First-principles data

Calculations on a random alloy of SnS1.487O0.513 in P-3m1 with r2SCAN+rVV10 yield a formation energy of -0.78 eV/atom. Calculations on a configurationally random alloy of ZrGexSi1−xO4 (x = 0.75) in I4_1/a, #88 with DFT-r2SCAN yield a formation energy of -2.94 eV/atom.